Computed values

According to r²SCAN+rVV10, Ag₂RhSiSe₅ (space group C2/m) has a D_calc of 5.95 g/cm3, an E_compound − E_competing phases of 44 meV atom⁻¹ and a cohesion energy of 3.74 eV per atom. According to r²SCAN, Pt₂WO₅ (space group Cm) has a D_calc of 9.91 g/cm3, an E_compound − E_competing phases of 103 meV atom⁻¹, a cohesion energy of 5.50 eV per atom and a DOS at the Fermi level of 0.24 per eV per atom. At the r²SCAN level, TiMoAl2 (space group Pmmm) shows a D_calc of 5.35 g/cm3, a cohesion energy of 4.74 eV per atom and a DOS at the Fermi level of 0.476 per eV per atom. According to r²SCAN+rVV10, Cu₅Ge₂Sb₅ (space group P3) (spin-paired calculation) has a D_calc of 6.88 g/cm3, a cohesion energy of 3.49 eV per atom and a DOS at the Fermi level of 0.305 per eV per atom. According to r²SCAN, Mn₄Ir₃Ge (space group Pmmm) has a D_calc of 12.94 g/cm3, an E_compound − E_competing phases of 96 meV atom⁻¹, a cohesion energy of 5.10 eV per atom and a DOS at the Fermi level of 0.40 per eV per atom. At the r²SCAN level, FeCuC (space group P3m1) shows a D_calc of 6.73 g/cm3, an E_compound − E_competing phases of 119 meV atom⁻¹, a cohesion energy of 5.27 eV per atom and a DOS at the Fermi level of 0.38 per eV per atom. At the r²SCAN+U level, La2VO5 (space group P-1) shows a D_calc of 5.51 g/cm3 and an E_compound − E_competing phases of 98 meV atom⁻¹. At the r²SCAN level, MgMn₇ (space group Im3̄m) shows a D_calc of 5.45 g/cm3, a cohesion energy of 3.00 eV per atom and a DOS at the Fermi level of 0.618 per eV per atom.